Simulation summary

[hybrid DFT (HSE06)] KNaTl2O2 [Cm], (010) facet, 7.1 Å thick film: EA = 1.98 eV
[PET-MAD-S 1.6 (machine-learned potential)] Rb2TeBr3ClI2 [Cm]: E_form = -1.26 eV atom⁻¹
[DFT (LDA)] Sr2CaI6, 2D sheet: E_vac − E_VBM = 6.89 eV
[hybrid DFT (HSE06)] AsP3 [R3], neutral As on the P site, 36-atom simulation cell: theoretical largest gap near E_F = 1.742 eV, theoretical occupied-unoccupied gap = 1.742 eV
[PBEsol+U] LaCrF6 [Fm-3m]: theoretical electronic band gap = 3.93 eV
[hybrid DFT (HSE06)] Cr2CoB2 [P4/mbm], neutral Co vacancy, 40-atom simulation cell: density of states within about 0.4 eV of the Fermi energy = 0.180 states/eV per atom, spin polarization near the Fermi level = 16.29 %, net μ_spin per cell = 37.96 Bohr magnetons, largest atomic spin magnetic moment = 1.962 Bohr magnetons
[DFT (r2SCAN)] In4P3As [I212121], substitutional Ge impurity at the As site, 1/4 substitution: theoretical occupied-unoccupied gap = 0.000 eV
[AM05] Ba4Sr4Ca5 [I4/m], (100) surface, 7.4 Å film: density of states within about 0.2 eV of the Fermi energy = 1.348 states/eV per atom
[HISS+SOC] Y2IrSi2 [P4/mbm], (100) surface, 9.7 Å film: workfunction = 3.43 eV
[BEEF-vdW] Ti2Nb3N5 [I4/mmm]: density of states within about 0.2 eV of the Fermi energy = 0.448 states/eV per atom
[hybrid DFT (HSE06)] TlTaSe3 [Pnma], (010) facet, 7.2 Å thick film: surface energy = 0.11 J/m^2
[DFT (r2SCAN)] Ba2PdZn4Ge3 [C222], substitutional Al impurity at the Zn site (site 3 of 3), 1/12 substitution: density of states within about 0.4 eV of the Fermi energy = 0.273 states/eV per atom